First-principles data

Cu₂AlBS₄ (I4̄) by r²SCAN => shear modulus 50 GPa, Young's modulus E 129 GPa